Calculated properties

Q: What does HSE06 on r2SCAN geometries give for a Ga atom (bonded to 4 O at 1.85 to 1.90 Å) in a-Ga2O3 (pristine structure from quench run 5) (remark: such values missed their lab check; a learned potential made the glass)?
A: The ⁷¹Ga C_Q is -13.8 MHz.